First-principles data

| Compound | Space group | Functional | Result |
|---|---|---|---|
| Li2SnO3 | C2/m | r2SCAN | bulk elastic modulus 99 GPa |
| Sr2Cr2N5 | C2/c | r2SCAN | E_form -0.89 eV/atom |
| MnPd2F6 | Aea2 | r2SCAN+U | E_form -1.90 eV/atom |
| ErBrF2 | P42/mnm | r2SCAN | E_form -3.67 eV/atom |
| Rb3NiO3 | P42nm | r2SCAN | magnetic moment per atom 0.43 μB per atom |
| K8Ni2Mo3O16 | P1 | r2SCAN+U | density ρ 2.90 g/cm3; ΔE vs. competing phases 38 meV atom⁻¹ |
| Cs2NaLaAs2 | P-4m2 | r2SCAN | volume 37.0 Å^3/atom |
| K4I3Cl | Pm-3m | PBE | computed band gap 4.03 eV |